First-principles data

Formula	System	Functional	Remark	Isotropic hfcc for ¹⁹⁵Pt [MHz]
zinc-blende GaP	substitutional platinum impurity at the gallium site (Pt(Ga)), charge -2, spin 1/2, about Cs symmetry, nucleus: Pt with 4 P at 2.32 to 2.33 Å, part of the defect and with the most spin	r2SCAN on HSE06 geometries	transition-metal guests' couplings missed their lab check; much of the isotropic part may be the PAW potential's error; the orbital term is left out, and may be large; in a test radical the isotropic part was over 25% off the all-electron value	-71.9